Simulation summary

Compound  System  Method  Remark  Energy of segregation from the same kind of site in bulk RuAl to the most stable site (negative if bound) [eV]
CsCl-type RuAl bicrystal with Zn-for-Ru substitution at its Σ5 (310)[001] symmetric tilt boundary  areal solute density 1.18 atoms/nm²  PBEsol  not checked against measurements  -0.59